When Sb on the Ni site (SbNi) in normal spinel nickel aluminum oxide (1 in 4) is calculated with GGA-PBEsol, the density of states within about 0.4 eV of the Fermi level is 0.317 states/eV per atom, the spin polarisation near the Fermi level is -98.26 %, the net spin moment of the cell is 4.999 μB and the largest spin moment on one atom is 1.447 μB.